Computed values

## tetragonal LiOH (001) covered by fcc Au (111)
r2SCAN+rVV10 results
remark: this method failed a lab check: work of separation
work of separation (WoS): 0.394 J/m^2

## Fm-3m AcH2(111) on P-6m2 GaSe(0001)
r2SCAN+rVV10 results
smallest cross-interface atomic separation: 2.99 Å
interface dipole potential: -1.64 eV

## trigonal SiO$_{2}$ (10$\bar{1}$1) covered by sillenite Bi$_{12}$SiO$_{20}$ (100), coincidence cell 2
r2SCAN+rVV10 results
smallest cross-interface atomic separation: 1.61 Å

## TiTe (P6$_{3}$/mmc)
DFT (r2SCAN) results
remark: the magnetic order is undecided
largest atomic magnetic moment: 1.33 Bohr magnetons
saturation magnetization: 0.00 T
Fermi-level spin polarization magnitude: 0.00 %